Computed values

Calculations on the (101) surface of TlAlPo2 in I4/mcm (10.7 Å film) with HSE12 yield a CBM depth below vacuum of 3.6 eV.
Calculations on trigonal InSiO3 in #162 with HISS yield an electron effective mass m* of 0.41 m₀.
With r2SCAN+SOC, we obtain for a neutral Mo interstitial in monoclinic Mo3N2 in #15 (Mo-rich environment, 30 atoms per supercell) (remark: doubtful: it includes the strain energy of another functional's geometry) a formation energy E_f of 6.4 eV.
With MACE-MPA-0 (machine-learned potential), we obtain for orthorhombic Ti6Zn5CoN2 in #74 (dopants far apart) a pair association energy (negative favors association) of -0.069 eV.